SevenNet-0 (machine-learned potential) run on Zn4MoHf [F-43m] finished: B_0 = 139 GPa
DFT (LDA) run on ZnBeSe2 [P-4m2] finished: ΔH_f = -0.72 eV per atom
LDA+SOC run on Au2AlCaBa [I-4m2] (remark: doubtful: it includes the strain energy of another functional's geometry) finished: ΔH_f = -0.60 eV per atom
DFT-PBEsol run on Al3GaP3As [Amm2] finished: mean atomic volume = 21.0 A^3/atom
r²SCAN+rVV10 run on MnScRbCl6 [P312] finished: total magnetic moment per atom = 0.56 μB per atom
DFT-PBEsol run on GaNaCs2Br6 [Fm-3m] finished: mean atomic volume = 31.9 A^3/atom
PET-MAD-S 1.6 (machine-learned potential) run on SnSi [F-43m] finished: mixing enthalpy (reference states: Si and Sn, both in space group Fd-3m) = 161.8 meV/atom
HSEsol run on Ru5Si [P2/m] finished: computed E_g = 0.00 eV